(001)-oriented fcc cobalt surface, 5.2 Å thick
functional: DFT-PBEsol
total magnetic moment per atom: 1.76 Bohr magnetons per atom

FeSiAs in F-43m
functional: AM05
remark: doubtful
density of states within about 0.4 eV of the Fermi energy: 0.632 states/eV per atom

K4ZnPAs in R3m
functional: DFT-PBEsol
remark: doubtful
hole effective mass m_h* harmonically averaged over directions: 2.281 mₑ

anti-Ruddlesden-Popper Sr4Sb2O in I4/mmm, (100) surface, 9.9 Å film
functional: DFT-PBEsol
surface formation energy: 0.76 J/m^2

ZrPdNi2Si4 in Pm
functional: DFT-PBEsol
formation energy from the elements: -0.55 eV/atom

(001)-oriented FeB-type titanium monosilicide surface, 7.4 Å thick
functional: DFT-PBEsol
average nearest-neighbor distance: 2.442 Å
slab thickness between the outermost nuclei: 6.572 Å
min. internuclear distance: 2.355 Å

LuTlAsCl in R3m, 2D slab, 4L
functional: DFT (LDA)
remark: doubtful
ionization energy: 5.24 eV

Ir2Pd3 in Immm
functional: DFT-PBEsol
unit-cell edge length a: 2.727 Å
unit cell dimension b: 3.863 Å
unit-cell parameter c: 13.56 Å
crystal density: 16.37 g/cc
average nearest-neighbor distance: 2.677 Å
min. internuclear distance: 2.634 Å

sodium zinc antimonide in P4/nmm, Ag at the Zn position (Ag_Zn), 1/8 substitution
functional: DFT-r2SCAN
substitutional energy: 0.21 eV

MoSTe in P63mc, 2D slab, 2L
functional: DFT (LDA)
remark: doubtful
ionization energy: 3.62 eV

(001)-oriented rock-salt barium oxide surface, 11.0 Å thick
functional: HSE06@PBE
conduction band minimum below the vacuum level: 0.93 eV
measured: BaO (Fm-3m): electron affinity = 1.3 eV

IrPt2NiAl4 in Pmm2
functional: DFT-PBEsol
density of states within about 0.4 eV of the Fermi energy: 0.378 states/eV per atom

chalcopyrite cadmium germanium arsenide, Sn at the Ge position (Sn_Ge), 1/8 substitution
functional: DFT-r2SCAN
unit-cell edge length a: 6.007 Å
unit-cell parameter c: 11.37 Å
average distance from the impurity site to the 4 nearest atoms: 2.603 Å
atomic volume change ΔΩ/Ω_0: 1.505 %

In3GaN3As in Pm, Cd substituting for In (next to 3 N), 8.33% Cd
functional: DFT (LDA)
remark: doubtful: the cells may differ in a second way, such as a distortion that only some of them made, so their differences needn't come from the stated change
density of states within about 0.4 eV of the Fermi energy: 0.099 states/eV per atom

TaRu2Al in P4/mmm, Pt at the Ru position (Pt_Ru), 1/16 substitution
functional: revPBE
remark: doubtful: it includes the strain energy of another functional's geometry
substitutional energy: 0.43 eV

(110)-oriented chromium tantalate surface in I41md, 4.6 Å thick
functional: DFT-r2SCAN
average nearest-neighbor distance: 1.867 Å
slab thickness between the outermost nuclei: 4.227 Å
min. internuclear distance: 1.845 Å